Simulation summary

Al2CuCoRh2Ti2 (P-4m2) by r2SCAN meta-GGA → magnetic moment 0.17 μB/atom
Ta5Nb (P-3m1), -1.5% uniaxial strain along [0001] by SevenNet-l3i5 (machine-learned potential) → volume 18.3 Å³/atom
CoLaGe2 (Cmcm) by MS-PBEl (remark: doubtful: it includes the strain energy of another functional's geometry) → formation energy -0.72 eV/atom
CTe2 (Pbcn), under biaxial strain of +0.8% in the (001) plane by HSE06+D3 → volume 39.1 Å³/atom
PbSrPBr (Pmm2) by r2SCAN+rVV10 → onset of strong absorption (10 per μm) 1.815 eV, reflectance at 589 nm 22.65 %, refractive index at 589 nm 2.719, extinction coefficient at 589 nm 0.480, refractive index at 193 nm 1.226, extinction coefficient at 193 nm 1.205
NiPdF6 (R-3), AFM ↑↑↓↓ by r2SCAN meta-GGA → magnetic moment 0.00 μB/atom [experiment: NiPdF6 (LiSbF6 type, R-3): saturation moment per atom 0.177 μB (4.2 K, magnetization vs 1/H)]
W5Nb (C2/m) by DFT-LDA → volume 15.7 Å³/atom
CrMgRbCl6 (P312), spins antiparallel between neighbouring (10-10) planes by DFT (PBEsol) → magnetic moment 0.00 μB/atom